Formula & Theory & Remark & Thermodynamic threshold energy at 0 K [eV] \\
\hline
gas-phase electron-impact dissociative ionization e + Al2Cl6 → AlCl3⁺ + AlCl3 + 2e & CCSD(T)//ωB97X-D3(BJ) & not checked against measurements & 12.85 \\